DFT results

crystal  symmetry  method  V/N [Å³ per atom]
monoclinic Sc2V2C3  No. 12  r2SCAN  12.3